compound	symmetry	case	method	remark	result
SnSi3	P3m1, #156	on the lattice of GeSi3	PBEsol	-	D(E) averaged from about 0.2 eV below to about 0.2 eV above E_F 0.140 states/eV per atom
orthorhombic silicon disulfide	Ibam, #72	-	GW (G0W0@PBE)	-	calculated direct gap E_g,dir 4.859 eV
rutile-type tungsten dioxide	-	-	rev-vdW-DF2	-	D(E) averaged from about 0.2 eV below to about 0.2 eV above E_F 0.304 states/eV per atom; shear modulus (VRH average) 151.5 GPa; VRH Young's modulus 388.9 GPa; ΔE (vs. P63/mmc phase) 23.57 meV atom⁻¹
Pd2As	Cmc2_1, #36	+1.5% biaxial strain in the (001) plane	SevenNet-0 (machine-learned potential)	-	energy relative to the unstrained structure 2.266 meV atom⁻¹; average in-plane stress (tensile positive) 0.845 GPa
Ga8Te3Se3S2	Pm, #6	-	SevenNet-l3i5+D3(BJ) (machine-learned potential)	-	bulk modulus B_0 25 GPa
WMo2	P-3m1, #164	+3.6% biaxial strain in the (0001) plane, other dimensions held	r2SCAN	without LO-TO splitting	highest-frequency Γ mode without LO–TO splitting 203 cm^-1
Ge5STe4	Cm	+2.4% biaxial strain in the (001) plane, other dimensions held	r2SCAN	-	directional harmonic mean hole mass ⟨1/m_h*⟩⁻¹ 0.294 m0; energy relative to the unstrained structure 6.301 meV atom⁻¹; average in-plane stress (tensile positive) 1.623 GPa
Sm3Fe6Ga2	Im-3m	-	PBE	-	lattice constant a 9.063 Å